[r²SCAN] Ca3Pt (P6322): photon-energy span of the hyperbolic band = 0.00 eV, C* value in CIELAB colour space = 9, L* = 86, redness (a*) = -4, colour coordinate b* = 8, smallest eigenvalue of the plasma frequency tensor = 1.74 eV
[r²SCAN] Lu7Pd2Te2 (Imm2): photon-energy span of the hyperbolic band = 0.00 eV, C* value in CIELAB colour space = 12, L* = 73, redness (a*) = 2, colour coordinate b* = 12, smallest eigenvalue of the plasma frequency tensor = 0.89 eV
[r²SCAN] tetragonal BaNi2As2: photon-energy span of the hyperbolic band = 0.00 eV, C* value in CIELAB colour space = 7, L* = 65, redness (a*) = 2, colour coordinate b* = 7, smallest eigenvalue of the plasma frequency tensor = 2.68 eV
[r²SCAN] hexagonal RhB: photon-energy span of the hyperbolic band = 0.00 eV, C* value in CIELAB colour space = 2, L* = 71, redness (a*) = 1, colour coordinate b* = -2, smallest eigenvalue of the plasma frequency tensor = 4.57 eV
[r²SCAN] B2 MgAg: photon-energy span of the hyperbolic band = 0.00 eV, C* value in CIELAB colour space = 9, L* = 89, redness (a*) = -6, colour coordinate b* = -6, smallest eigenvalue of the plasma frequency tensor = 8.62 eV
[r2SCAN+rVV10] orthorhombic Sr2Ca4In3N3 (Cmcm): photon-energy span of the hyperbolic band = 0.98 eV, C* value in CIELAB colour space = 1, L* = 70, redness (a*) = 1, colour coordinate b* = -1, smallest eigenvalue of the plasma frequency tensor = 0.25 eV
[r²SCAN] TiReRuGa (F-43m): photon-energy span of the hyperbolic band = 0.00 eV, C* value in CIELAB colour space = 11, L* = 74, redness (a*) = 0.00, colour coordinate b* = -11, smallest eigenvalue of the plasma frequency tensor = 4.91 eV